Simulation summary

Compound; System; Theory; Remark; Base-10 logarithm of the per-site reverse rate constant in s⁻¹ at 300 °C and unit coverages
the reaction MoO2Br2* + Si* → MoO2Br* + SiBr* on Si-terminated tetragonal MoSi2(112) precovered with 12.1 O per nm²; 1.24 nm² cell; harmonic transition-state theory on rev-vdW-DF2; "this method missed its lab check on clean surfaces' barriers; the surface itself rearranges; the layer has a lower arrangement that the search missed; the barrier may be too high, as the path starts above the reactants' lowest state; the saddle has no imaginary mode on a rigid slab; the layer rearranges into a higher form than its reference, and a lower one may exist; may include a further rebuilding of the surface"; -14.1